Calculated properties

DD-PBE0 on HSE06 geometries run on HfZrO4 [Pc], Sr on Hf's site next to Ta on Hf's site, polar orthorhombic phase, Hf and Zr in alternate (001) planes, charge 0, spin 1/2, about C1 symmetry (remark: this charge is never the stable one) finished: combined contribution of all hafnium atoms to the net spin magnetisation = -0.02 electrons, combined contribution of all oxygen atoms to the net spin magnetisation = 1.00 electrons, combined contribution of all strontium atoms to the net spin magnetisation = 0.02 electrons, combined contribution of all tantalum atoms to the net spin magnetisation = 0.00 electrons, combined contribution of all zirconium atoms to the net spin magnetisation = -0.01 electrons
hybrid DFT (HSE06) run on monoclinic hafnium oxide [P21/c], complex of hafnium-site silicon and hafnium-site tungsten (SiHf–WHf), q = 0, S = 1, approximate C1 symmetry finished: combined contribution of all hafnium atoms to the net spin magnetisation = 0.05 electrons, combined contribution of all oxygen atoms to the net spin magnetisation = 0.41 electrons, combined contribution of all silicon atoms to the net spin magnetisation = 0.01 electrons, combined contribution of all tungsten atoms to the net spin magnetisation = 1.53 electrons